DFT results

Within LDA on r2SCAN+rVV10 geometries, a free-standing (111) slab of polar orthorhombic (Pca21) HfO2 with 2 cation layers (spontaneous polarization along c, positive termination gains 1 F⁻ and negative termination has 1 O swapped for F, both per 45 Å²) (remark: not checked against measurements) is found to have a surface energy (mean of both faces, relative to the crystal and free HF and H2O at 0 K) of 1.01 J/m2, an energy relative to the bulk monoclinic (P21/c) phase and free HF and H2O at 0 K of 759.8 meV per cation, an energy of the crystal that it was cut from relative to the bulk monoclinic (P21/c) phase of 48.6 meV per cation, an energy change from the bare film (per pair of charges put on the faces, taking up HF and giving off H2O, negative if favorable) of -2.864 eV and a vacuum level at the polarization's positive face minus that at its negative face of 0.57 eV.

Within r2SCAN+rVV10, a free-standing (001) film of 6 cation layers cut from antipolar orthorhombic (Pbca) ZrO2 (indexed on a 10.1 × 5.3 × 5.1 Å cell, at -1.5% biaxial strain, bare) (remark: not checked against measurements) is found to have a surface energy (mean of both faces, relative to the equally strained crystal) of 2.04 J/m2, an energy relative to the bulk monoclinic (P21/c) phase without strain of 589.3 meV per cation, an energy of the equally strained crystal that it was cut from relative to the bulk monoclinic (P21/c) phase without strain of 44.3 meV per cation and a magnitude of the difference between its faces' vacuum levels of 0.00 eV.